DFT results

SevenNet-0+D3(BJ) (machine-learned potential) gives YSc2AlN4 (I-4m2) (remark: without LO-TO splitting) a highest optical phonon frequency at Γ of 634 cm⁻¹.